Relaxed structures from a DFT study of interstitial O near the interface of orthorhombic Hf0.5Zr0.5O2(100) on amorphous SiO2

They can include metastable forms and reference structures, such as a clean host or a free molecule. Learned potentials proposed many of the starting structures, and made any amorphous part.

A periodic cell (Hf25O175Si37Zr25, charge -1, net moment 1 μB), relaxed in r2SCAN:
262
Lattice="11.3069 0 0 0.0483 11.343 0 0 0 25.8547" pbc="T T T"
O 9.689 7.996 0.001
O 11.185 10.274 0.032
O 6.736 1.07 0.142
O 2.875 6.01 0.162
O 4.943 7.654 0.228
O 7.266 8.845 0.248
O 9.313 1.885 0.272
O 0.348 6.787 0.305
O 4.886 4.127 0.384
O 2.445 10.925 0.364
Zr 9.114 4.128 0.945
Zr 2.422 1.85 0.957
Hf 1.094 4.981 0.954
Hf 3.561 9.316 1.074
Zr 11.302 8.611 1.191
Hf 5.914 2.787 1.348
Zr 4.65 5.842 1.3
Zr 6.844 10.703 1.27
Hf 10.47 0.619 1.439
Hf 8.235 7.407 1.4
O 8.807 10.747 1.727
O 4.261 1.599 1.756
O 10.918 3.689 1.817
O 6.602 6.204 1.846
O 1.87 8.445 1.87
O 7.694 3.326 2.415
O 2.031 3.427 2.419
O 5.327 10.09 2.394
O 0.949 1.098 2.456
O 8.9 5.618 2.574
O 9.92 7.932 2.556
O 6.492 1.03 2.725
O 3.21 5.597 2.666
O 4.167 7.926 2.656
O 11.046 10.244 2.68
O 0.704 6.126 2.922
O 5.293 4.044 2.982
O 7.493 8.685 2.955
O 3.02 10.724 3.006
O 9.795 1.626 3.1
Zr 4.61 0.519 3.618
Zr 0.269 2.868 3.622
Zr 2.433 7.341 3.63
Zr 7.069 5.128 3.652
Zr 9.285 9.704 3.73
Hf 7.957 1.824 4.016
Hf 3.434 4.094 4.023
Hf 10.312 6.309 4.019
Hf 5.662 8.602 3.962
Hf 1.268 10.895 3.984
O 3.49 2.002 4.414
O 10.331 4.247 4.499
O 5.831 6.541 4.455
O 1.248 8.805 4.484
O 8.1 11.108 4.505
O 0.516 1.299 5.029
O 7.301 3.568 5.048
O 5.077 10.351 5.02
O 2.76 5.832 5.133
O 9.574 8.105 5.054
O 1.682 3.577 5.21
O 8.48 5.84 5.22
O 3.952 8.094 5.25
O 6.199 1.307 5.301
O 10.731 10.396 5.268
O 9.174 2.021 5.748
O 4.69 4.264 5.701
O 0.19 6.537 5.703
O 6.969 8.817 5.666
O 2.485 11.093 5.698
Zr 2.323 1.824 6.285
Zr 9.113 4.094 6.316
Zr 4.585 6.367 6.292
Zr 0.085 8.643 6.281
Zr 6.874 10.909 6.289
Hf 10.386 0.651 6.624
Hf 8.127 7.437 6.607
Hf 3.663 9.695 6.612
Hf 5.874 2.888 6.651
Hf 1.372 5.158 6.67
O 4.176 1.706 7.092
O 6.436 6.232 7.1
O 1.942 8.553 7.11
O 10.951 4.002 7.157
O 8.705 10.836 7.156
O 0.864 1.142 7.604
O 9.908 7.957 7.639
O 5.42 10.257 7.649
O 7.636 3.445 7.713
O 3.17 5.676 7.719
O 11.06 10.233 7.831
O 6.56 1.169 7.942
O 1.99 3.446 7.89
O 8.772 5.707 7.86
O 4.302 8.002 7.851
O 0.761 6.281 8.343
O 7.523 8.584 8.32
O 9.802 1.766 8.399
O 5.236 3.942 8.403
O 3.08 10.778 8.364
Zr 4.774 0.651 8.943
Zr 6.924 5.236 8.946
Zr 2.53 7.474 8.901
Zr 9.24 9.743 8.898
Zr 0.212 2.899 8.971
Hf 10.218 6.423 9.196
Hf 1.241 10.845 9.164
Hf 7.964 1.943 9.344
Hf 3.416 4.095 9.342
Hf 5.708 8.738 9.308
O 3.34 1.968 9.611
O 1.203 8.772 9.645
O 5.712 6.663 9.681
O 10.314 4.365 9.822
O 8.344 11.283 9.96
O 0.614 1.224 10.13
O 9.607 8.158 10.237
O 2.702 5.883 10.285
O 5.186 10.507 10.25
O 7.312 3.71 10.398
O 8.411 5.984 10.424
O 10.737 10.376 10.38
O 3.904 8.26 10.549
O 6.293 1.449 10.578
O 1.618 3.576 10.619
O 4.719 4.45 10.985
O 11.32 6.559 11.034
O 7.037 8.976 10.952
O 9.19 2.216 11.128
O 2.258 10.81 11.115
Zr 9.025 4.28 11.523
Zr 4.428 6.484 11.48
Zr 0.156 8.674 11.464
Zr 2.196 1.487 11.569
O 4.072 2.047 11.566
Hf 10.008 0.423 11.665
Zr 6.744 10.991 11.699
Hf 1.236 5.265 11.857
Hf 8.232 7.572 11.852
Hf 5.81 3.042 12.056
O 6.376 6.439 12.164
O 1.841 8.274 12.338
O 10.878 3.974 12.511
Hf 3.322 9.611 12.507
O 0.266 1.459 12.648
O 8.476 11.147 12.605
O 2.99 5.819 12.883
O 9.894 8.191 12.894
O 8.775 5.816 13.017
O 10.989 10.331 12.975
O 6.002 1.251 13.132
O 3.276 0.561 13.234
O 7.444 3.807 13.228
O 5.253 10.322 13.16
O 1.92 3.222 13.289
O 4.602 7.763 13.261
Si 0.296 2.863 13.419
Si 6.108 7.265 13.601
O 7.31 8.296 13.568
O 4.563 3.448 13.665
O 0.763 5.816 13.793
Si 4.785 0.427 13.851
Si 10.324 9.285 14.034
Si 7.794 5.138 14.148
Si 3.17 3.475 14.421
Si 2.231 6.072 14.373
O 2.713 9.729 14.388
O 6.482 6.027 14.627
O 11.066 2.692 14.886
O 0.252 8.696 14.884
O 9.176 9.616 15.131
O 2.83 4.829 15.224
O 2.43 7.333 15.345
Si 1.805 8.827 15.332
O 4.834 0.637 15.482
O 2.888 2.296 15.507
O 8.672 4.966 15.503
O 0.362 0.264 15.995
Si 11.093 1.758 16.198
Si 4.13 1.793 16.403
O 9.474 7.352 16.459
O 9.536 1.582 16.596
O 5.065 3.127 16.587
Si 9.154 8.943 16.616
Si 9.392 5.759 16.725
O 1.675 9.468 16.84
O 10.799 5.012 17.048
Si 0.465 10.485 17.192
O 0.573 2.632 17.312
O 7.513 3.044 17.364
O 7.718 9.134 17.403
O 10.35 9.705 17.427
Si 6.052 3.549 17.789
O 3.689 1.367 17.917
Si 8.735 2.148 17.87
Si 11.103 3.81 18.108
O 8.638 5.554 18.13
O 6.098 5.126 18.183
O 0.679 0.034 18.524
O 8.159 0.888 18.685
O 9.768 3.081 18.715
Si 7.05 8.897 18.886
Si 7.341 5.792 19.022
O 5.589 2.71 19.094
O 5.443 9.052 19.198
O 0.684 4.338 19.325
O 7.294 7.366 19.294
Si 4.268 1.825 19.378
O 1.296 6.905 19.693
O 7.784 9.923 19.897
Si 8.437 0.024 20.012
Si 0.286 10.951 20.018
O 0.587 9.382 20.051
O 4.718 0.513 20.182
O 10.042 11.184 20.272
O 3.308 2.65 20.413
Si 1.172 5.437 20.369
O 7.489 5.059 20.45
O 3.095 8.727 20.456
Si 1.557 8.238 20.58
Si 4.701 8.786 20.637
O 2.637 5.094 20.925
O 1.012 0.452 21.136
O 7.882 0.865 21.248
O 5.085 4.379 21.202
Si 3.579 3.908 21.436
O 5.212 7.429 21.362
Si 6.585 4.613 21.711
O 0.188 5.525 21.658
O 5.092 9.921 21.733
Si 4.691 0.144 21.762
O 1.05 7.952 22.096
O 7.202 3.244 22.279
O 3.256 0.381 22.399
Si 7.211 1.649 22.451
Si 1.691 0.657 22.572
O 5.72 1.052 22.616
Si 0.453 6.623 22.83
O 6.508 5.757 22.857
Si 5.475 7.009 22.91
O 3.391 3.678 23.034
O 1.408 2.145 23.143
O 4.093 6.67 23.658
O 10.399 6.772 23.678
O 1.201 10.931 23.673
O 8.106 1.389 23.778
O 1.623 6.213 23.849
O 6.182 8.21 23.756
Si 2.517 2.858 24.135
Si 2.829 6.949 24.671
O 3.312 1.734 24.959
O 2.664 8.481 25.152
Si 7.937 1.906 25.278
Si 10.194 6.45 25.272
Si 5.881 8.68 25.258
Si 1.134 11.107 25.264
O 1.875 3.594 25.481
O 10.69 4.804 25.518
O 7.445 3.41 25.623
O 5.209 10.109 25.624
O 0.593 1.235 25.781
O 8.643 5.907 25.81

A periodic cell (Hf25O175Si37Zr25), relaxed in r2SCAN:
262
Lattice="11.3069 0 0 0.0483 11.343 0 0 0 25.8547" pbc="T T T"
O 9.696 7.996 -0.002
O 11.19 10.28 0.033
O 6.74 1.074 0.151
O 2.879 6.01 0.167
O 4.95 7.656 0.224
O 7.273 8.843 0.243
O 9.317 1.89 0.283
O 0.349 6.782 0.313
O 4.886 4.121 0.394
O 2.452 10.921 0.364
Zr 9.124 4.127 0.944
Hf 1.1 4.976 0.942
Zr 2.434 1.848 0.95
Hf 3.567 9.303 1.05
Zr 11.309 8.612 1.181
Zr 4.657 5.844 1.292
Zr 6.85 10.699 1.262
Hf 10.478 0.62 1.436
Hf 5.924 2.786 1.354
Hf 8.243 7.408 1.393
O 8.816 10.744 1.731
O 4.267 1.602 1.768
O 10.928 3.692 1.825
O 6.609 6.205 1.85
O 1.875 8.449 1.874
O 7.705 3.33 2.426
O 2.042 3.424 2.435
O 5.335 10.095 2.391
O 0.954 1.1 2.46
O 8.911 5.619 2.579
O 9.929 7.934 2.552
O 6.505 1.031 2.731
O 3.228 5.598 2.669
O 4.176 7.929 2.652
O 11.059 10.243 2.682
O 0.718 6.13 2.931
O 5.305 4.039 2.996
O 7.502 8.688 2.953
O 3.029 10.735 3.022
O 9.805 1.627 3.108
Zr 4.62 0.522 3.615
Zr 0.281 2.865 3.619
Zr 7.078 5.128 3.647
Zr 2.439 7.341 3.617
Zr 9.295 9.705 3.716
Hf 5.669 8.605 3.949
Hf 7.967 1.831 4.013
Hf 3.444 4.093 4.021
Hf 10.322 6.31 4.01
Hf 1.278 10.898 3.981
O 3.514 2.002 4.451
O 10.349 4.25 4.514
O 5.837 6.545 4.459
O 1.264 8.808 4.495
O 8.114 11.114 4.506
O 0.532 1.298 5.038
O 5.09 10.348 5.019
O 7.316 3.572 5.059
O 2.77 5.832 5.132
O 9.594 8.105 5.051
O 1.698 3.572 5.233
O 8.49 5.842 5.219
O 6.194 1.312 5.31
O 3.962 8.099 5.253
O 10.735 10.4 5.268
O 4.706 4.272 5.704
O 0.201 6.535 5.712
O 6.991 8.821 5.659
O 2.501 11.099 5.713
O 9.183 2.022 5.76
Zr 2.336 1.819 6.29
Zr 9.13 4.095 6.307
Zr 4.603 6.37 6.275
Zr 0.092 8.651 6.271
Zr 6.904 10.904 6.26
Hf 10.401 0.652 6.621
Hf 8.149 7.441 6.595
Hf 3.674 9.694 6.603
Hf 5.884 2.9 6.651
Hf 1.371 5.159 6.659
O 6.453 6.258 7.099
O 1.948 8.582 7.124
O 4.176 1.742 7.189
O 10.977 3.984 7.169
O 8.721 10.828 7.163
O 0.871 1.146 7.613
O 9.921 7.962 7.645
O 5.444 10.246 7.637
O 7.643 3.445 7.719
O 3.164 5.699 7.709
O 8.796 5.701 7.849
O 11.074 10.233 7.828
O 6.607 1.149 7.921
O 2.034 3.42 7.94
O 4.303 8.009 7.855
O 0.767 6.277 8.348
O 7.538 8.572 8.329
O 9.819 1.756 8.421
O 5.248 4.011 8.381
O 3.102 10.823 8.385
Zr 4.869 0.587 8.901
Zr 6.941 5.243 8.92
Zr 2.523 7.496 8.893
Zr 9.259 9.74 8.893
Zr 0.223 2.904 8.979
Hf 10.225 6.425 9.198
Hf 1.248 10.834 9.159
Hf 7.982 1.944 9.343
Hf 3.424 4.216 9.303
Hf 5.727 8.697 9.301
O 5.689 6.638 9.68
O 1.197 8.776 9.652
O 3.617 2.078 9.816
O 10.316 4.359 9.833
O 8.356 11.275 9.993
O 0.669 1.222 10.132
O 9.608 8.16 10.246
O 5.194 10.47 10.24
O 2.691 5.908 10.281
O 7.294 3.706 10.388
O 8.407 5.985 10.415
O 10.74 10.388 10.377
O 6.289 1.429 10.545
O 1.648 3.556 10.632
O 3.899 8.258 10.56
O 4.683 4.428 10.987
O 11.311 6.551 11.037
O 7.03 8.956 10.962
O 9.168 2.21 11.136
O 2.231 10.797 11.145
O 3.978 1.966 11.23
Zr 9.002 4.281 11.514
Zr 4.42 6.477 11.487
Zr 0.14 8.673 11.47
Hf 9.925 0.39 11.673
Zr 2.067 1.445 11.674
Zr 6.715 10.963 11.697
Hf 1.217 5.248 11.862
Hf 8.228 7.561 11.862
Hf 5.794 3.031 12.014
O 6.362 6.436 12.161
O 1.828 8.234 12.328
O 10.837 3.98 12.523
Hf 3.316 9.555 12.474
O 8.423 11.127 12.645
O 0.167 1.464 12.674
O 2.983 5.794 12.868
O 9.887 8.168 12.902
O 8.742 5.792 13.014
O 10.957 10.316 12.965
O 5.937 1.249 13.059
O 5.21 10.327 13.15
O 3.263 0.646 13.207
O 7.375 3.802 13.201
O 1.843 3.191 13.318
O 4.587 7.756 13.255
Si 0.211 2.87 13.459
O 4.462 3.35 13.553
Si 6.093 7.258 13.603
O 7.296 8.286 13.574
Si 4.748 0.434 13.838
O 0.767 5.787 13.8
Si 10.318 9.265 14.042
Si 7.752 5.121 14.144
O 2.7 9.738 14.342
Si 3.128 3.434 14.412
Si 2.24 6.053 14.366
O 6.441 6.009 14.619
O 10.983 2.678 14.919
O 0.264 8.678 14.862
O 9.178 9.604 15.138
O 2.854 4.808 15.202
O 2.454 7.33 15.31
Si 1.817 8.822 15.304
O 4.822 0.644 15.46
O 2.86 2.276 15.516
O 8.636 4.947 15.488
O 0.344 0.247 15.994
Si 11.048 1.726 16.227
Si 4.117 1.786 16.404
O 9.467 7.331 16.431
O 9.5 1.518 16.64
O 5.043 3.129 16.558
Si 9.161 8.922 16.625
Si 9.37 5.74 16.71
O 1.699 9.459 16.807
O 10.771 4.98 17.026
Si 0.484 10.46 17.185
O 0.535 2.606 17.328
O 7.49 3.046 17.331
O 7.73 9.119 17.412
O 10.377 9.666 17.423
Si 6.032 3.559 17.764
O 3.693 1.351 17.914
Si 8.686 2.139 17.884
Si 11.066 3.797 18.111
O 8.619 5.553 18.115
O 6.082 5.137 18.153
O 0.781 11.335 18.518
O 8.062 0.915 18.716
O 9.725 3.077 18.715
Si 7.049 8.89 18.894
Si 7.322 5.788 19.01
O 5.568 2.732 19.071
O 5.441 9.055 19.195
O 0.648 4.341 19.317
O 7.283 7.358 19.301
Si 4.268 1.823 19.375
O 1.276 6.905 19.691
O 7.788 9.913 19.903
Si 8.417 0.026 20.01
Si 0.283 10.947 20.005
O 0.548 9.373 20.089
O 4.746 0.526 20.184
O 10.037 11.226 20.177
O 3.295 2.638 20.404
O 7.469 5.037 20.427
Si 1.154 5.434 20.361
O 3.079 8.734 20.433
Si 1.546 8.235 20.582
Si 4.685 8.786 20.627
O 2.621 5.083 20.906
O 0.985 0.451 21.137
O 5.07 4.37 21.196
O 7.904 0.827 21.288
Si 3.563 3.9 21.424
O 5.19 7.426 21.355
Si 6.574 4.598 21.696
O 0.182 5.517 21.66
O 5.071 9.916 21.73
Si 4.691 0.144 21.761
O 1.077 7.934 22.108
O 7.192 3.23 22.265
O 3.25 0.395 22.38
Si 7.211 1.638 22.459
Si 1.684 0.655 22.563
O 5.722 1.036 22.63
O 6.502 5.749 22.838
Si 0.459 6.61 22.831
Si 5.471 7.001 22.896
O 3.378 3.675 23.025
O 1.397 2.138 23.15
O 4.095 6.663 23.66
O 10.405 6.77 23.68
O 6.185 8.199 23.746
O 1.21 10.926 23.672
O 8.11 1.399 23.789
O 1.619 6.192 23.861
Si 2.513 2.853 24.127
Si 2.829 6.937 24.665
O 3.315 1.734 24.957
O 2.662 8.47 25.153
Si 5.89 8.676 25.244
Si 7.94 1.91 25.285
Si 10.199 6.448 25.269
Si 1.141 11.108 25.26
O 1.88 3.589 25.483
O 10.694 4.799 25.518
O 7.448 3.414 25.638
O 5.218 10.105 25.616
O 0.601 1.235 25.785
O 8.65 5.905 25.814

A periodic cell (Hf25O175Si37Zr25, charge +2), relaxed in r2SCAN:
262
Lattice="11.3069 0 0 0.0483 11.343 0 0 0 25.8547" pbc="T T T"
O 11.164 10.3 0.041
O 6.716 1.087 0.141
O 2.852 6.029 0.143
O 9.293 1.878 0.247
O 4.928 7.68 0.224
O 0.322 6.788 0.3
O 7.252 8.854 0.258
O 4.868 4.125 0.385
O 2.431 10.938 0.362
Zr 2.427 1.858 0.927
Zr 9.108 4.123 0.908
Hf 1.081 4.98 0.897
Hf 3.548 9.317 1.03
Zr 11.291 8.62 1.165
Zr 6.831 10.717 1.246
Hf 5.917 2.791 1.331
Zr 4.638 5.857 1.253
Hf 10.461 0.63 1.419
Hf 8.23 7.415 1.386
O 8.795 10.75 1.74
O 4.257 1.611 1.768
O 10.913 3.698 1.804
O 6.586 6.215 1.841
O 1.857 8.464 1.874
O 7.694 3.343 2.405
O 2.035 3.442 2.426
O 5.338 10.114 2.406
O 0.94 1.113 2.454
O 9.919 7.947 2.547
O 8.899 5.628 2.573
O 6.497 1.048 2.727
O 3.235 5.618 2.655
O 4.163 7.959 2.662
O 11.046 10.253 2.681
O 0.715 6.145 2.927
O 5.3 4.036 2.998
O 7.495 8.673 2.981
O 3.022 10.752 3.019
O 9.791 1.642 3.098
Zr 4.608 0.534 3.594
Zr 0.274 2.88 3.584
Zr 7.061 5.142 3.615
Zr 2.426 7.352 3.592
Zr 9.273 9.721 3.697
Hf 5.656 8.617 3.949
Hf 7.956 1.844 3.988
Hf 3.441 4.107 3.99
Hf 10.317 6.325 3.985
Hf 1.268 10.913 3.96
O 3.502 2.014 4.45
O 10.344 4.267 4.502
O 5.834 6.558 4.468
O 1.272 8.824 4.508
O 8.101 11.131 4.52
O 0.523 1.315 5.026
O 7.314 3.59 5.048
O 9.592 8.118 5.049
O 5.079 10.369 5.039
O 2.772 5.844 5.118
O 1.69 3.591 5.223
O 8.478 5.861 5.213
O 6.186 1.336 5.316
O 3.961 8.112 5.286
O 10.723 10.411 5.265
O 9.179 2.048 5.746
O 4.701 4.288 5.707
O 0.2 6.553 5.713
O 6.977 8.843 5.69
O 2.492 11.111 5.711
Zr 0.098 8.66 6.244
Zr 2.331 1.836 6.25
Zr 9.133 4.118 6.264
Zr 4.602 6.372 6.26
Zr 6.866 10.926 6.256
Hf 10.382 0.67 6.572
Hf 5.9 2.931 6.625
Hf 1.395 5.173 6.629
Hf 8.154 7.453 6.56
Hf 3.675 9.714 6.611
O 6.453 6.282 7.121
O 4.17 1.791 7.18
O 10.975 4.024 7.155
O 1.932 8.625 7.179
O 8.694 10.871 7.165
O 0.843 1.172 7.589
O 9.91 7.996 7.645
O 7.656 3.476 7.711
O 3.169 5.703 7.698
O 5.441 10.271 7.696
O 8.823 5.727 7.843
O 11.051 10.245 7.829
O 6.557 1.205 7.948
O 2.031 3.439 7.931
O 4.29 8.027 7.914
O 0.783 6.331 8.349
O 3.095 10.9 8.339
O 9.794 1.796 8.403
O 5.282 4.018 8.415
O 7.55 8.579 8.357
Zr 9.23 9.787 8.848
Zr 4.769 0.721 8.895
Zr 0.203 2.957 8.912
Zr 6.976 5.272 8.901
Zr 2.511 7.463 8.888
Hf 1.234 10.932 9.077
Hf 10.234 6.486 9.169
Hf 7.964 1.968 9.303
Hf 3.47 4.137 9.32
Hf 5.754 8.708 9.283
O 5.758 6.669 9.737
O 1.33 8.868 9.797
O 10.423 4.455 9.853
O 8.254 11.284 9.945
O 3.601 2.062 9.965
O 0.627 1.31 10.114
O 2.789 5.888 10.28
O 9.647 8.225 10.256
O 5.088 10.516 10.324
O 7.348 3.737 10.395
O 8.476 6.015 10.395
O 10.738 10.46 10.372
O 6.232 1.497 10.611
O 1.655 3.61 10.602
O 3.979 8.247 10.632
O 2.327 11.065 10.905
O 0.131 6.706 11.045
O 7.017 8.991 11.005
O 9.216 2.223 11.089
O 4.695 4.344 11.083
Zr 2.224 1.702 11.447
Zr 0.049 8.783 11.435
Zr 9.089 4.295 11.478
Zr 4.514 6.407 11.569
Hf 10.095 0.509 11.694
Zr 6.881 11.034 11.666
Hf 1.204 5.282 11.838
Hf 3.694 9.93 11.782
Hf 8.207 7.539 11.854
Hf 5.996 3.072 12.075
O 6.49 6.238 12.193
O 1.999 8.828 12.417
O 10.917 3.948 12.486
O 0.363 1.472 12.641
O 8.554 11.206 12.619
O 2.842 6.042 12.812
O 3.498 0.72 12.868
O 9.861 8.212 12.86
O 8.901 5.76 12.993
O 10.976 10.321 12.998
O 6.11 1.266 13.104
O 5.281 10.331 13.092
O 1.97 3.276 13.231
O 7.624 3.704 13.207
Si 0.351 2.878 13.426
O 4.56 3.338 13.514
O 4.729 7.371 13.455
O 7.354 8.121 13.612
O 2.875 8.964 13.603
Si 6.245 6.99 13.702
Si 4.858 0.462 13.767
O 0.74 5.771 13.827
Si 10.23 9.289 14.038
Si 8.035 5.008 14.175
Si 3.226 3.479 14.368
Si 2.205 6.098 14.382
O 2.407 9.832 14.617
O 6.694 5.785 14.703
O 11.14 2.688 14.88
O 0.113 8.6 14.892
O 2.989 4.884 15.105
O 9.073 9.625 15.101
O 4.754 0.617 15.381
O 2.886 2.314 15.435
O 8.953 4.856 15.483
O 2.298 7.314 15.456
Si 1.544 8.722 15.583
O 0.329 0.261 16.043
Si 11.11 1.788 16.222
Si 4.105 1.778 16.367
O 9.402 7.353 16.43
O 5.086 3.074 16.518
O 9.545 1.652 16.565
Si 9.003 8.931 16.593
Si 9.454 5.761 16.755
O 1.437 9.438 17.011
O 10.889 5.124 17.169
O 0.606 2.682 17.299
O 7.551 9.103 17.319
Si 0.251 10.54 17.291
O 7.509 3.001 17.381
O 10.151 9.739 17.423
Si 6.039 3.506 17.766
O 3.632 1.356 17.86
Si 8.77 2.16 17.886
O 6.06 5.082 18.147
O 8.587 5.52 18.072
Si 11.152 3.84 18.151
O 0.382 0.137 18.586
O 8.305 0.855 18.688
O 9.794 3.12 18.705
Si 6.94 8.874 18.836
O 5.541 2.657 19.043
Si 7.298 5.77 18.981
O 7.231 7.346 19.218
O 5.346 9.024 19.173
Si 4.2 1.812 19.347
O 0.749 4.292 19.378
O 1.273 6.902 19.687
O 7.688 9.913 19.813
O 0.614 9.411 19.956
Si 8.437 11.317 20.032
O 4.615 0.492 20.148
Si 0.168 10.94 20.097
O 3.264 2.674 20.369
O 7.472 5.061 20.416
Si 1.188 5.442 20.39
O 3.057 8.719 20.505
O 9.936 11.013 20.485
Si 1.517 8.247 20.564
Si 4.661 8.784 20.645
O 2.657 5.139 20.954
O 0.934 0.468 21.154
O 7.755 0.856 21.196
O 5.09 4.346 21.163
Si 3.577 3.913 21.41
O 5.204 7.434 21.357
Si 4.639 0.148 21.737
Si 6.58 4.611 21.686
O 0.181 5.527 21.66
O 5.081 9.933 21.718
O 0.947 7.997 22.064
O 7.206 3.25 22.266
O 3.205 0.36 22.386
Si 7.148 1.656 22.422
Si 1.65 0.659 22.571
O 5.638 1.1 22.582
O 6.486 5.747 22.84
Si 0.407 6.652 22.808
Si 5.47 7.009 22.897
O 3.397 3.668 23.011
O 1.392 2.147 23.153
O 8.045 1.367 23.75
O 4.086 6.69 23.662
O 10.357 6.779 23.667
O 1.165 10.932 23.676
O 1.59 6.27 23.83
O 6.187 8.204 23.752
Si 2.521 2.86 24.108
Si 2.808 6.97 24.644
O 3.315 1.744 24.955
Si 7.916 1.905 25.242
O 2.643 8.498 25.156
Si 5.879 8.69 25.24
Si 10.171 6.458 25.252
Si 1.117 11.122 25.258
O 1.878 3.602 25.461
O 10.674 4.805 25.492
O 7.436 3.413 25.609
O 5.206 10.12 25.618
O 0.586 1.252 25.785
O 8.629 5.912 25.812
O 9.672 8.007 25.848
